Simulation summary

Crystal & Space group & Functional & Result & experiment \\
\hline
zinc-blende CdTe & F-43m & DFT (r2SCAN) & ρ 5.65 g/cm^3; decomposition energy ΔE$_{d}$ (compound minus competing phases) -333 meV per atom; cohesive energy per atom 2.24 eV/atom & density 5.86 g/cm³ (300 K), cohesive energy 2.08 eV per atom (zincblende) \\
orthorhombic BaY$_{2}$S$_{4}$ & Pnma & DFT (r2SCAN) & ρ 4.07 g/cm^3; decomposition energy ΔE$_{d}$ (compound minus competing phases) -74 meV per atom; cohesive energy per atom 5.64 eV/atom & density 4.1 g/cm³ (CaFe2O4 type, pycnometry) \\
CaBiS2I & C2/m & rev-vdW-DF2 & ρ 5.09 g/cm^3; decomposition energy ΔE$_{d}$ (compound minus competing phases) 25 meV per atom & - \\
tetragonal NdBi$_{2}$O$_{4}$I & P4/mmm & DFT (r2SCAN) & ρ 8.11 g/cm^3; decomposition energy ΔE$_{d}$ (compound minus competing phases) -74 meV per atom & - \\
tetragonal CaY$_{4}$As$_{4}$ & I4/mmm & DFT (r2SCAN) & ρ 4.72 g/cm^3; decomposition energy ΔE$_{d}$ (compound minus competing phases) 31 meV per atom; cohesive energy per atom 4.92 eV/atom; Fermi-level density of states 0.37 per eV per atom & - \\
Cs2CaSiO4 & Cmc21 & DFT (r2SCAN) & ρ 4.00 g/cm^3; cohesive energy per atom 5.08 eV/atom & - \\
cubic Pd$_{26}$Al$_{27}$ & Pm$\bar{3}$m & DFT (r2SCAN) & ρ 7.63 g/cm^3; decomposition energy ΔE$_{d}$ (compound minus competing phases) 34 meV per atom; cohesive energy per atom 4.72 eV/atom; Fermi-level density of states 0.27 per eV per atom & - \\
orthorhombic PbS & Cmcm & DFT (r2SCAN) & ρ 7.44 g/cm^3; decomposition energy ΔE$_{d}$ (compound minus competing phases) 21 meV per atom; cohesive energy per atom 3.53 eV/atom & PbS (Fm-3m): cohesive energy 574.2 kJ/mol (standard enthalpy of atomisation at 298 K); PbS (galena, Fm-3m): density 7.596 g/cm³ (calculated from lattice constants, X-ray cell) \\
rhombohedral RuIrInSn$_{3}$ & R3m & DFT (r2SCAN) & ρ 9.93 g/cm^3; cohesive energy per atom 4.43 eV/atom; Fermi-level density of states 0.606 per eV per atom & - \\
orthorhombic KAsH$_{2}$ & Imm2 & DFT (r2SCAN) & ρ 2.22 g/cm^3; decomposition energy ΔE$_{d}$ (compound minus competing phases) 3 meV per atom; cohesive energy per atom 2.39 eV/atom & - \\
cubic KF$_{7}$ & I$\bar{4}$3m & DFT (r2SCAN) & ρ 2.30 g/cm^3; decomposition energy ΔE$_{d}$ (compound minus competing phases) 39 meV per atom; cohesive energy per atom 1.65 eV/atom & - \\
UZr2C3 & Immm & DFT (r2SCAN) & ρ 9.13 g/cm^3; decomposition energy ΔE$_{d}$ (compound minus competing phases) 10 meV per atom; cohesive energy per atom 7.38 eV/atom; Fermi-level density of states 0.54 per eV per atom & - \\
Ti3In4 & P4/mbm & DFT (PBEsol) & ρ 7.04 g/cm^3; Fermi-level density of states 1.00 per eV per atom & - \\
tetragonal CaPd$_{2}$P$_{2}$ & I4/mmm & DFT (r2SCAN) & ρ 6.28 g/cm^3; decomposition energy ΔE$_{d}$ (compound minus competing phases) -10 meV per atom; cohesive energy per atom 4.34 eV/atom; Fermi-level density of states 0.35 per eV per atom & - \\
TiTa2S6 & P-31m & vdW-DF-cx & ρ 5.95 g/cm^3; decomposition energy ΔE$_{d}$ (compound minus competing phases) 6 meV per atom; Fermi-level density of states 0.41 per eV per atom & - \\
monoclinic WTeO$_{6}$ & P2$_{1}$/c & DFT (r2SCAN) & ρ 6.86 g/cm^3; decomposition energy ΔE$_{d}$ (compound minus competing phases) 25 meV per atom; cohesive energy per atom 5.01 eV/atom & - \\